{"compound": "ordered Zn0.5Cd0.5Al2O4", "space_group": "F-43m", "method": "r2SCAN meta-GGA", "remark": "doubtful: it includes the strain energy of another functional's geometry", "enthalpy of mixing ΔH_mix from the Fd-3m end members CdAl2O4 and ZnAl2O4 [meV/atom]": 17.45}